Compound & Symmetry & Theory & Volume per atom [Å3/atom] \\
\hline
triclinic RuSnSi$_2$As$_5$ & P$\bar{1}$ & r2SCAN+rVV10 & 20.6 \\
trigonal Cs$_{20}$P$_6$TeCl$_{14}$ & P$\bar{3}$ & r2SCAN meta-GGA & 43.6 \\
orthorhombic Sr$_3$C$_4$Te & Immm & r2SCAN meta-GGA & 23.6 \\
monoclinic platinum tin oxide (PtSn$_3$O$_5$) & P2$_1$/c & r2SCAN+rVV10 & 13.3 \\